Formula; Symmetry; Case; Theory; Result
hexagonal Ag2Hg intermetallic; P6/mmm; -; PBE+D3(BJ); energy of formation 0.1 eV per atom
tetragonal Ga5Sb4Bi; I-4m2; using the In5Sb4Bi cell parameters; PBE; lowest optical phonon at the zone centre (negative if imaginary) 34.88 cm⁻¹
rock-salt tin antimonide; -; -; vdW-DF-C09; "density of states within about 0.2 eV of the Fermi level 0.440 states/eV per atom; mean Fermi velocity 13.67 10⁵ m/s"
pyrochlore lutetium titanate; -; pressure: 4 GPa; r²SCAN; calculated band gap 3.1 eV